First-principles data

| Formula | Space group | System | Functional | Remark | Result | experiment |
|---|---|---|---|---|---|---|
| AlNbO₄ | P2₁2₁2 | neutral O-site vacancy (next to 1 Al and 2 Nb), pure-element reservoirs, 24-atom supercell | DFT (r2SCAN) | - | ΔEf 6.69 eV | - |
| stibnite Sb₂S₃ | Pnma | Ge replacing Sb (3-fold site), 1 of 16 replaced | HSE06+D3(BJ) | doubtful | computed max. energy gap near EF 0.914 eV | undoped Sb2S3 (Pnma): band gap 1.7 eV (0 K) |
| LaScBi₂O₆ | R3 | - | hybrid DFT (HSE06) | - | computed max. energy gap near EF 4.183 eV; computed HOMO-LUMO gap 4.183 eV | - |
| MoSi2 | Pnma | (001) surface, 16.7 Å film | HISS | - | density of states within about 0.2 eV of the Fermi energy 0.095 states/eV per atom | - |
| RbCu₂Br₃ | Cmcm | I replacing Br (4-fold site), 1 of 12 replaced | DFT (r2SCAN) | - | computed max. energy gap near EF 2.175 eV; computed HOMO-LUMO gap 2.175 eV | - |
| Au₃AgIn₅ | I-4m2 | (1 0 0) slab, 4.6 Å thin film | PET-OMat-S (machine-learned potential) | - | γ_surf 0.46 J/m^2 | - |
| Mg₃Cd₂ZnTe₆ | P-4m2 | - | r2SCAN+rVV10 | - | computed max. energy gap near EF 2.011 eV; computed HOMO-LUMO gap 2.011 eV | - |
| honeycomb layered Na₃SbCo₂O₆ | - | (0 1 0) slab, 13.6 Å thin film | DFT (r2SCAN) | - | largest local spin magnetic moment μ_spin 2.637 Bohr magnetons | - |
| MoSi2-type Ti₂Pd | - | Ir replacing Ti, 1 of 18 replaced | r2SCAN+SOC | doubtful: it includes the strain energy of another functional's geometry | substitutional energy -0.28 eV | - |
| Ru₅Al₆ | C2/m | - | v2-sregTM | - | density of states within about 0.4 eV of the Fermi energy 0.713 states/eV per atom | - |
| TiNiSi | P-62m | (10-10) surface, 15.7 Å film | SevenNet-0 (machine-learned potential) | - | γ_surf 2.33 J/m^2 | - |
| Cs₂TaOCl₅ | I4mm | neutral O-site vacancy, cell size N_atoms = 36 | hybrid DFT (HSE06) | doubtful | net spin magnetic moment per cell 2 Bohr magnetons | - |
| Pd₈InSn₂ | Immm | - | DFT (r2SCAN) | - | computed bandgap 0.00 eV | - |
| Au₆Ag₅Ge | Immm | - | DFT-PBEsol | - | density of states within about 0.4 eV of the Fermi energy 0.300 states/eV per atom; Hill shear modulus 23.38 GPa; E_Hill 66.43 GPa; VRH Poisson's ratio 0.421; vL (polycrystal) 3.408 km/s; S-wave velocity of the polycrystalline material 1.261 km/s | - |
| CsRu₂As₂ | I4/mmm | (1 0 1) slab, 7.7 Å thin film | SevenNet-l3i5 (machine-learned potential) | - | γ_surf 0.85 J/m^2 | - |
| Ti₂CrCo | P4/mmm | (1 1 0) slab, 4.2 Å thin film | DFT-PBEsol | - | computed bandgap 0.00 eV | - |
| Sr₃Cu₂O₅ | Immm | (0 1 0) slab, 7.8 Å thin film | DFT (r2SCAN) | - | mean nearest-neighbour distance 2.081 Å; separation of the film's two opposite outermost atomic planes 6.348 Å; shortest nearest-neighbor distance 1.867 Å | - |
| CaYPt₄Sn₂ | P-6m2 | (11-20) slab, 9.0 Å thin film | r2SCAN+SOC | doubtful | density of states within about 0.2 eV of the Fermi energy 0.453 states/eV per atom | - |
| Ge₃Si₂C | P3m1 | - | mTASK | - | density of states within about 0.4 eV of the Fermi energy 0.059 states/eV per atom | - |
| Ta₄WC₂N₃ | Cm | neutral N-site vacancy (site 2 of 3), cell size N_atoms = 30 | r2SCAN+SOC | - | density of states within about 0.4 eV of the Fermi energy 0.304 states/eV per atom | - |
| Ni₂Au₃CuSn₆ | P-3m1 | neutral Sn-site vacancy (site 1 of 3), cell size N_atoms = 36 | DFT (r2SCAN) | - | density of states within about 0.4 eV of the Fermi energy 0.400 states/eV per atom | - |
| Ca₆SbP₅ | P31m | - | hybrid DFT (HSE06) | - | computed bandgap 0.82 eV | - |
| La₃Rh₂CuIn₃ | P31m | neutral In on the La site, pure-element reservoirs, 27-atom supercell | N12 | doubtful: it includes the strain energy of another functional's geometry | ΔEf 1.67 eV | - |
| Sc₂Ir₆B | Fm-3m | (1 1 1) slab, 4.6 Å thin film | HSE12s | - | density of states within about 0.2 eV of the Fermi energy 0.632 states/eV per atom | - |
| NbIrPb | F-43m | - | hybrid DFT (HSE06) | - | cell length a 6.257 Å; mass density 13.35 g/cm^3; mean nearest-neighbour distance 2.709 Å; average distance from Ir to its 8 nearest neighbors 2.709 Å | - |
| BaSrRu2O6 | I-42m | (100) surface, 8.3 Å film | DFT (r2SCAN) | - | γ_surf 1.26 J/m^2 | - |
| LaAlWO₆ | P312 | - | DFT (r2SCAN) | - | volume per atom 12.8 Å³ per atom | - |
| Fe₄CoNi₃Pt₄ | Imm2 | - | GAM | - | density of states within about 0.4 eV of the Fermi energy 0.707 states/eV per atom; spin polarisation of the electronic states near the Fermi level -60.11 %; largest local spin magnetic moment μ_spin 3.179 Bohr magnetons | - |
| Zr₃InC | C2/m | (1 1 0) slab, 8.4 Å thin film | DFT (r2SCAN) | - | γ_surf 1.80 J/m^2 | - |
| CrZr₂TaC₄ | Cmmm | - | DFT (r2SCAN) | - | cell length a 6.407 Å; b lattice parameter 9.051 Å; c lattice constant 3.236 Å | - |
| CaYAuAg | F-43m | - | hybrid DFT (HSE06) | - | computed bandgap 0.00 eV | - |
| kesterite-type Cu₂ZnGeS₄ | - | Hf replacing Cu (site 1 of 2), 1 of 10 replaced | DFT-PBEsol | - | computed max. energy gap near EF 0.291 eV; computed HOMO-LUMO gap 0.000 eV | undoped Cu2ZnGeS4 (kesterite, I-4): band gap 1.85 eV (direct) |